Computed values

Within DFT (PBEsol), IrPtAl2 [Fm-3m] is found to have a ΔEf of -0.87 eV per atom. Pd5Sn [R32] was studied in MACE-MPA-0 (machine-learned potential), where its ΔEf equals -0.33 eV per atom. LaLu2NO2 [P-3m1] was studied in BEEF-vdW, where its ΔEf equals -2.54 eV per atom. Within DFT-LDA, chalcopyrite zinc germanium nitride is found to have a ΔEf of -0.62 eV per atom. ordered Cs0.5K0.5NaTe [P4mm] was studied in PET-OMAD-S+D3(BJ) (machine-learned potential), where its ΔEf equals -1.02 eV per atom. Within DFT (PBEsol), Al3PAsSb [Cm] is found to have a ΔEf of -0.34 eV per atom. Ta4RhAu3 [I4/mmm] was studied in rev-vdW-DF2 (remark: doubtful: it includes the strain energy of another functional's geometry), where its ΔEf equals -0.21 eV per atom. Within RPA@r2SCAN, YGa3N4 [Pmm2] is found to have a ΔEf of -0.74 eV per atom. Within DFT (PBEsol), Sr2Mg5Ga3 [Amm2] is found to have a ΔEf of -0.24 eV per atom. Within r2SCAN meta-GGA, HfZr2SiO8 [P-42m] is found to have a ΔEf of -3.54 eV per atom. NbSi4C2Ge3 [Imm2] was studied in HSE06 hybrid DFT, where its ΔEf equals 0.26 eV per atom. Within HSE06 hybrid DFT, Ba2SrY [Cmmm] (remark: doubtful: it includes the strain energy of another functional's geometry) is found to have a ΔEf of 0.19 eV per atom. Within r2SCAN meta-GGA, CaNiMnGe2 [I-4m2] is found to have a ΔEf of -0.51 eV per atom. Pt4InSn7 [P-43m] was studied in r2SCAN meta-GGA, where its ΔEf equals -0.48 eV per atom. GeC7 [P-43m] was studied in LAK (remark: doubtful: it includes the strain energy of another functional's geometry), where its ΔEf equals 0.78 eV per atom. MoCuAl [P4/nmm] was studied in HSE06 hybrid DFT (remark: doubtful: it includes the strain energy of another functional's geometry), where its ΔEf equals -0.19 eV per atom. Within r2SCAN+D3(BJ), Zn2SeCl2 [P-3m1] is found to have a ΔEf of -1.02 eV per atom. ordered Mg0.25Hg0.75Se0.25Te0.75 [R3m] was studied in r2SCAN meta-GGA, where its ΔEf equals -0.41 eV per atom. BaRhCu2 [R3m] was studied in SCAN (remark: doubtful: it includes the strain energy of another functional's geometry), where its ΔEf equals -0.13 eV per atom. Within vdW-DF3-opt2, ordered Sr0.5Ca0.5RuSi0.25Ge0.75 [I4mm] is found to have a ΔEf of -0.54 eV per atom. Cu2ZnI4 [P-42m] was studied in DFT (PBEsol), where its ΔEf equals -0.49 eV per atom. Within rVV10, Zr3S3SeTe2 [Cm] is found to have a ΔEf of -1.20 eV per atom. ZrTiCu [P4/nmm] was studied in HSE06 hybrid DFT, where its ΔEf equals -0.10 eV per atom. CaZrNb2B8 [Immm] was studied in r2SCAN+SOC, where its ΔEf equals -0.76 eV per atom.